Simulation summary

## LuB2C2 (I4/mcm)
PET-MAD-S 1.6 (machine-learned potential) results
C44: 52.19 GPa
Hill-averaged Poisson ratio: 0.273
longitudinal sound velocity v_l (polycrystalline): 6.135 km s⁻¹
transverse sound velocity v_t of the polycrystalline aggregate: 3.427 km s⁻¹
elastic Debye temperature θ_D: 530.1 K

## MgHfGa2 (P4/mmm)
PET-OMAD-S (machine-learned potential) results
C44: 54.10 GPa
Hill-averaged Poisson ratio: 0.238
longitudinal sound velocity v_l (polycrystalline): 4.249 km s⁻¹
transverse sound velocity v_t of the polycrystalline aggregate: 2.492 km s⁻¹
elastic Debye temperature θ_D: 318.1 K

## Cs2Zn2AsSb (P-6m2)
PET-OMat-S (machine-learned potential) results
C44: 10.61 GPa
Hill-averaged Poisson ratio: 0.211
longitudinal sound velocity v_l (polycrystalline): 3.185 km s⁻¹
transverse sound velocity v_t of the polycrystalline aggregate: 1.928 km s⁻¹
elastic Debye temperature θ_D: 193.9 K

## VNb3C2N2 (P4/mmm)
PET-OMat-S (machine-learned potential) results
C44: 103.6 GPa
Hill-averaged Poisson ratio: 0.287
longitudinal sound velocity v_l (polycrystalline): 8.030 km s⁻¹
transverse sound velocity v_t of the polycrystalline aggregate: 4.390 km s⁻¹
elastic Debye temperature θ_D: 660.1 K

## Ta2MnRu (Fm-3m)
HSE06 results
C44: 121.5 GPa
Hill-averaged Poisson ratio: 0.284
longitudinal sound velocity v_l (polycrystalline): 5.582 km s⁻¹
transverse sound velocity v_t of the polycrystalline aggregate: 3.066 km s⁻¹
elastic Debye temperature θ_D: 413.5 K

## Zr4Si2CN (P-3m1)
PET-MAD-S 1.6 (machine-learned potential) results
C44: 123.7 GPa
Hill-averaged Poisson ratio: 0.291
longitudinal sound velocity v_l (polycrystalline): 6.490 km s⁻¹
transverse sound velocity v_t of the polycrystalline aggregate: 3.523 km s⁻¹
elastic Debye temperature θ_D: 464.9 K

## Ti2AuC (P6_3/mmc)
PET-OMAD-S (machine-learned potential) results
C44: 46.85 GPa
Hill-averaged Poisson ratio: 0.327
longitudinal sound velocity v_l (polycrystalline): 5.028 km s⁻¹
transverse sound velocity v_t of the polycrystalline aggregate: 2.552 km s⁻¹
elastic Debye temperature θ_D: 358.0 K

## Zr2RuSi2 (P4/mbm)
PET-OMat-S (machine-learned potential) results
C44: 112.4 GPa
Hill-averaged Poisson ratio: 0.257
longitudinal sound velocity v_l (polycrystalline): 6.627 km s⁻¹
transverse sound velocity v_t of the polycrystalline aggregate: 3.789 km s⁻¹
elastic Debye temperature θ_D: 489.4 K

## Zr2WMo3N6 (P312)
PET-OMat-S (machine-learned potential) results
C44: 218.0 GPa
Hill-averaged Poisson ratio: 0.249
longitudinal sound velocity v_l (polycrystalline): 7.473 km s⁻¹
transverse sound velocity v_t of the polycrystalline aggregate: 4.317 km s⁻¹
elastic Debye temperature θ_D: 645.6 K

## CaTlSbCl6 (P312)
PET-OMAD-S (machine-learned potential) results
C44: 7.00 GPa
Hill-averaged Poisson ratio: 0.348
longitudinal sound velocity v_l (polycrystalline): 2.610 km s⁻¹
transverse sound velocity v_t of the polycrystalline aggregate: 1.261 km s⁻¹
elastic Debye temperature θ_D: 133.5 K

## Cd5HgS4Te2 (P3m1)
Stillinger-Weber (force field) results
C44: 26.22 GPa
Hill-averaged Poisson ratio: 0.282
longitudinal sound velocity v_l (polycrystalline): 3.974 km s⁻¹
transverse sound velocity v_t of the polycrystalline aggregate: 2.191 km s⁻¹
elastic Debye temperature θ_D: 240.5 K

## Li2CaSiSe4 (I-4)
PET-MAD-S 1.6 (machine-learned potential) results
C44: 11.67 GPa
Hill-averaged Poisson ratio: 0.358
longitudinal sound velocity v_l (polycrystalline): 3.743 km s⁻¹
transverse sound velocity v_t of the polycrystalline aggregate: 1.761 km s⁻¹
elastic Debye temperature θ_D: 199.2 K

## CaMgAu2In2 (P-3m1)
PET-MAD-S 1.6 (machine-learned potential) results
C44: 16.44 GPa
Hill-averaged Poisson ratio: 0.349
longitudinal sound velocity v_l (polycrystalline): 3.221 km s⁻¹
transverse sound velocity v_t of the polycrystalline aggregate: 1.553 km s⁻¹
elastic Debye temperature θ_D: 184.9 K

## BeHg4Se5 (I-4)
vdW-DF2 results
C44: 19.49 GPa
Hill-averaged Poisson ratio: 0.340
longitudinal sound velocity v_l (polycrystalline): 2.900 km s⁻¹
transverse sound velocity v_t of the polycrystalline aggregate: 1.430 km s⁻¹
elastic Debye temperature θ_D: 153.7 K

## KLiO (I4/mmm)
MACE-MPA-0 (machine-learned potential) results
C44: 6.36 GPa
Hill-averaged Poisson ratio: 0.332
longitudinal sound velocity v_l (polycrystalline): 4.699 km s⁻¹
transverse sound velocity v_t of the polycrystalline aggregate: 2.359 km s⁻¹
elastic Debye temperature θ_D: 287.7 K

## KNa2Au3SbP (R3m)
PET-OMat-S+D3(BJ) (machine-learned potential) results
C44: 15.26 GPa
Hill-averaged Poisson ratio: 0.335
longitudinal sound velocity v_l (polycrystalline): 2.703 km s⁻¹
transverse sound velocity v_t of the polycrystalline aggregate: 1.347 km s⁻¹
elastic Debye temperature θ_D: 156.2 K

## TiMo2Si2C5 (R3m)
PET-OMAD-S (machine-learned potential) results
C44: 13.26 GPa
Hill-averaged Poisson ratio: 0.403
longitudinal sound velocity v_l (polycrystalline): 7.224 km s⁻¹
transverse sound velocity v_t of the polycrystalline aggregate: 2.908 km s⁻¹
elastic Debye temperature θ_D: 432.0 K

## Mg9InSi2 (P4/mmm)
SevenNet-0 (machine-learned potential) results
C44: 8.49 GPa
Hill-averaged Poisson ratio: 0.389
longitudinal sound velocity v_l (polycrystalline): 4.501 km s⁻¹
transverse sound velocity v_t of the polycrystalline aggregate: 1.917 km s⁻¹
elastic Debye temperature θ_D: 234.9 K

## Cr3N2 (R-3m)
SevenNet-0 (machine-learned potential) results
C44: 3.35 GPa
Hill-averaged Poisson ratio: 0.473
longitudinal sound velocity v_l (polycrystalline): 8.527 km s⁻¹
transverse sound velocity v_t of the polycrystalline aggregate: 1.925 km s⁻¹
elastic Debye temperature θ_D: 313.2 K

## ZrNiAl (P6_3/mmc)
PET-OMat-S (machine-learned potential) results
C44: 59.54 GPa
Hill-averaged Poisson ratio: 0.343

## Pd8Zn (I4/mmm)
PET-MAD-S 1.6 (machine-learned potential) results
C44: 68.32 GPa
Hill-averaged Poisson ratio: 0.387
longitudinal sound velocity v_l (polycrystalline): 4.396 km s⁻¹
transverse sound velocity v_t of the polycrystalline aggregate: 1.890 km s⁻¹
elastic Debye temperature θ_D: 259.8 K

## RbCs2OCl (P4/mbm)
MACE-MPA-0+D3(BJ) (machine-learned potential) results
C44: 9.08 GPa
frequency of the highest optical mode at Γ in the computed cell: 247.1 cm⁻¹
Hill-averaged Poisson ratio: 0.308
longitudinal sound velocity v_l (polycrystalline): 2.788 km s⁻¹
transverse sound velocity v_t of the polycrystalline aggregate: 1.469 km s⁻¹
elastic Debye temperature θ_D: 149.9 K

## YScZn6 (P4/mmm)
MACE-MPA-0 (machine-learned potential) results
C44: 39.47 GPa
Hill-averaged Poisson ratio: 0.298
longitudinal sound velocity v_l (polycrystalline): 4.245 km s⁻¹
transverse sound velocity v_t of the polycrystalline aggregate: 2.279 km s⁻¹
elastic Debye temperature θ_D: 294.8 K

## ScPdSn (F-43m)
HSE06 results
C44: 31.66 GPa
Hill-averaged Poisson ratio: 0.350
longitudinal sound velocity v_l (polycrystalline): 4.617 km s⁻¹
transverse sound velocity v_t of the polycrystalline aggregate: 2.218 km s⁻¹
elastic Debye temperature θ_D: 266.9 K